Computed values

monoclinic Cs3TlTeS (No. 11) by optB86b-vdW -> formation energy per atom -0.94 eV per atom
triclinic MoB2O6 (No. 1) by r²SCAN -> formation energy per atom -2.29 eV per atom
trigonal barium tantalum niobium oxide BaTaNbO6 (No. 162) by PBE -> formation energy per atom -2.94 eV per atom
orthorhombic barium zinc gallium germanide Ba2Zn2GaGe (No. 59) by r²SCAN -> formation energy per atom -0.48 eV per atom
monoclinic thallium gold niobium oxide Tl2AuNbO4 (No. 12) by r2SCAN+rVV10 -> formation energy per atom -1.48 eV per atom
tetragonal lithium niobium vanadium fluoride LiNbVF6 (No. 102) by r2SCAN+U -> formation energy per atom -3.03 eV per atom
tetragonal lanthanum platinum germanide LaPtGe3 (No. 107) by r²SCAN -> formation energy per atom -0.80 eV per atom
CoTeO4 (P21/c) by r2SCAN+rVV10 -> formation energy per atom -1.20 eV per atom
orthorhombic molybdenum oxide Mo2O5 (No. 70) by r2SCAN+U -> formation energy per atom -1.85 eV per atom
tetragonal barium cobalt oxide Ba4CoO5 (No. 99) by r2SCAN+U -> formation energy per atom -2.50 eV per atom
U4Ir7Be6 (Im-3m), no spin by r²SCAN -> formation energy per atom -0.44 eV per atom
Heusler LuCo2Sn by r²SCAN -> formation energy per atom -0.29 eV per atom
tetragonal cobalt tantalum oxide CoTa2O6 (No. 136) by r2SCAN+U -> formation energy per atom -2.81 eV per atom
hexagonal Ti2TaSiC2 (No. 194) by r²SCAN -> formation energy per atom -0.85 eV per atom
Li2Eu2H5F (P4/mmm) by r²SCAN -> formation energy per atom -1.10 eV per atom
mixed-valence perovskite CsAuI3 by HSE06 -> formation energy per atom -0.80 eV per atom